The reaction Zn-O + H2O → Zn-OH + H-O of one molecule with one Zn-O bond in amorphous Zn2SiO4 (at one 2.09 Å bond picked for a low product, with the attacked Zn bonded to 4 O, and the leaving O to 1 Si and 2 Zn at angles of 97° and 137° to the bond, at the transition state) was studied in r2SCAN+rVV10 (remark: a learned potential made the glass; a higher saddle may lie on the way), where its distance between the attacked Zn and the leaving O equals 2.89 Å, its Zn–O_mol distance at the attacked Zn equals 1.92 Å, its separation between the incoming molecule's O and the transferred H equals 1.34 Å and its leaving O–transferred H separation equals 1.11 Å.
Within r2SCAN+rVV10, the reaction Zn-O + H2O → Zn-OH + H-O of one molecule with one Zn-O bond in glassy InGaZnO4 (at one 1.97 Å bond picked for a low transition state, with the attacked Zn bonded to 4 O, and the leaving O to 2 Zn and 2 In at angles of 84°, 113° and 166° to the bond, with the molecule beside it, before it reacts) (remark: a learned potential made the glass; other bonds change too) is found to have a distance between the attacked Zn and the leaving O of 1.97 Å, a Zn–O_mol distance at the attacked Zn of 2.79 Å, a separation between the incoming molecule's O and the transferred H of 0.99 Å and a leaving O–transferred H separation of 2.84 Å.